DFT results

Q: What does ωB97X-D3(BJ) give for the reactant complex of the gas-phase ligand exchange Ir(Me-amd)(CO)2 + Al(CH3)3 → Ir(CH3)(CO)2 + Al(Me-amd)(CH3)2 (singlet; Me-amd: N,N'-dimethylacetamidinate)?
A: The interatomic distance R(Ir-N) for the bond cleaved during the reaction is 2.08 Å, the Ir-N Mayer bond order (bond broken by the reaction) is 0.92, the interatomic distance R(Al-C) for the bond cleaved during the reaction is 1.98 Å, the Al-C Mayer bond order (bond broken by the reaction) is 1.05, the distance between the Ir and C atoms that become bonded in the reaction is 3.64 Å and the Mayer bond order (MBO) of the Ir–C bond created during the reaction is 0.00.